Calculated properties

Calculations on IrNiAg5 (Cm, no. 8) with r2SCAN+rVV10 (remark: doubtful: it includes the strain energy of another functional's geometry) yield a heat of formation of 0.30 eV per atom.

Calculations on a TiCu8(110) slab (I4/mmm, no. 139) (slab thickness = 10.9 Å) with PBEsol+DMFT yield a largest paramagnetic-state d-shell local moment at long times of 0.354 Bohr magnetons, a maximum short-time (τ = 0) d-shell moment of 1.686 Bohr magnetons and a quasiparticle mass renormalisation of 1.137.

Calculations on a freestanding sheet of BSe (boron monoselenide) (P-3m1, no. 164) (3-layer-thick film) with r2SCAN+D3(BJ) yield an ionization potential of 5.28 eV.

Calculations on Mo3Co (Pm-3n) with r²SCAN yield a mean atomic volume of 14.5 A^3/atom.

With r²SCAN, we obtain for a MgHg2ZnS4(11-20) slab (R3m, no. 160) (slab thickness = 8.0 Å) an ionization potential of 6.20 eV.

Calculations on La4BBrCl4 (C2/m, no. 12) with r²SCAN yield a length of lattice vector a of 18.29 angstrom, a lattice parameter b of 4.155 angstrom, a c of 8.571 angstrom, a theoretical density of 4.214 g/cc, a mean NN distance of 2.852 angstrom and a β (conventional cell) of 107.5 deg.

Calculations on a ScInS2(11-20) slab (R-3m, no. 166) (slab thickness = 7.4 Å) with r²SCAN yield a surface energy per unit area of 0.63 J m⁻².

With r²SCAN, we obtain for a LaCuZnGa2(100) slab (I-4m2, no. 119) (slab thickness = 4.3 Å) a calculated band gap of 0.00 eV.

Calculations on a bismuth substitutional on manganese (Bi_Mn) in Cs2MnBr6 (Fm-3m, no. 225) (1 out of 4) with GGA-PBEsol (remark: doubtful: the moment doesn't fit the electron count, so bands are partly filled on this k-mesh) yield a total spin magnetic moment of the cell of 9.784 Bohr magnetons and a largest single-site spin moment (m_max) of 2.959 Bohr magnetons.

Calculations on Ge substituting for Sb (9-fold site) in BaPd6Sb4 (P-6m2) (1 in 12) with r2SCAN-L yield a density of states within about 0.4 eV of the Fermi energy of 0.503 states/eV per atom.

With BEEF-vdW, we obtain for ZnVO3 (Cmcm, no. 63) a largest single-site spin moment (m_max) of 0.997 Bohr magnetons.

With PET-OMAD-S (machine-learned potential), we obtain for Sr2CaPt7Al2 (R-3m, no. 166) a bulk modulus B of 127 GPa.